{"compound": "barium platinum silicide (BaPt3Si)", "space_group": "P4/nmm", "method": "GGA-PBEsol", "enthalpy of formation [eV atom⁻¹]": -0.7}
{"compound": "hafnium platinum germanide (Hf3Pt4Ge4)", "space_group": "Immm", "method": "GGA-PBEsol", "average volume per atom [Å^3/atom]": 17}
{"compound": "CoAgRu6 intermetallic", "space_group": "P2/m", "system": "at the lattice parameters of CoAgCu6", "method": "GGA-PBEsol", "calculated VBM–CBM gap [eV]": 0.0}
{"compound": "SbSe2", "space_group": "P-3m1", "method": "revTPSS", "remark": "doubtful: it includes the strain energy of another functional's geometry", "enthalpy of formation [eV atom⁻¹]": -0.2}
{"compound": "C10H12Br2CuN4O2", "space_group": "P-1", "system": "pressure: 4 GPa", "method": "r2SCAN+D3(BJ)", "lowest q = 0 optical phonon frequency ν_opt (minus sign if imaginary) [cm^-1]": 54.36}
{"compound": "Ca2HgC3N6", "space_group": "C2/m", "system": "on the lattice of Cd2HgC3N6", "method": "mTASK", "calculated lowest direct band-gap energy E_dir [eV]": 2.665}
{"compound": "europium palladium silicide (EuPd2Si2)", "space_group": "P4/nmm", "method": "DFT-LDA", "density of states within about 0.2 eV of the Fermi energy [states/eV per atom]": 1.382, "spin polarisation in the vicinity of the Fermi level [%]": 67.49, "maximum local spin moment [μB]": 6.571}
{"compound": "yttrium gallium oxide (Y3GaO6)", "space_group": "Cmc21", "system": "-1% (001) biaxial strain", "method": "HSE", "effective mass of electrons [m_e]": 0.46}
{"compound": "Ti8AsP3Sb4", "space_group": "I4/mmm", "method": "SCAN+rVV10", "remark": "doubtful: it includes the strain energy of another functional's geometry", "enthalpy of formation [eV atom⁻¹]": -0.6}
{"compound": "lead niobium oxide (PbNbO3)", "space_group": "Pm-3m", "method": "r²SCAN", "mass density [g/cc]": 8.648, "average distance from each atom to its closest neighbor [Å]": 2.197, "lattice constant a [Å]": 4.058, "mean bond length between the Nb site and its 6 nearest neighbours [Å]": 2.029}
{"compound": "K2Sb2SSe3", "space_group": "P1", "system": "pressure: 8 GPa", "method": "r²SCAN", "average volume per atom [Å^3/atom]": 24}
{"compound": "Hf4InC2Bi", "space_group": "P-6m2", "method": "GGA-PBEsol", "enthalpy of formation [eV atom⁻¹]": -0.7}
{"compound": "Ti2Co2Pd2GaAl", "space_group": "P-4m2", "method": "HSE", "total magnetic moment per atom [μ_B/atom]": 0.5}
{"compound": "V6Pt7", "space_group": "R-3m", "method": "AM05", "remark": "doubtful: it includes the strain energy of another functional's geometry", "enthalpy of formation [eV atom⁻¹]": -0.2}
{"compound": "lanthanum indium mercury sulfide (LaInHgS3)", "space_group": "Cmcm", "method": "GGA-PBEsol", "average volume per atom [Å^3/atom]": 27}
{"compound": "lanthanum nickel gallium oxide (La2NiGaO6)", "space_group": "C2/m", "system": "spin polarisation off", "method": "r²SCAN", "average volume per atom [Å^3/atom]": 12}